Simulation summary

| formula | symmetry | functional | remark | average electron effective mass [m_e] |
|---|---|---|---|---|
| KCdCl2Br | P4/mmm | SCAN+rVV10 | - | 0.24 |
| Be2Zn3SSe4 | R3m | r2SCAN+D3(BJ) | - | 0.20 |
| LaWN3 | Pmc21 | mTASK | - | 0.34 |
| Na2ZrBr6 | Fm-3m | rev-vdW-DF2 | doubtful | 1.30 |